Q: What does RPBE+D4 give for interstitial B at the coincidence interface of Pnma NiSi(010) with two sheets of graphene (one solute atom per 1.13 nm², matched at 4:21 surface cells, rotated by 12.6°, graphene strained by 2.4% and 1%) (remark: not checked against measurements; an idealized interface, with no sites tried inside the graphene)?
A: The E_seg at the most stable site, relative to a bulk NiSi interstitial site (negative = bound) is -1.71 eV.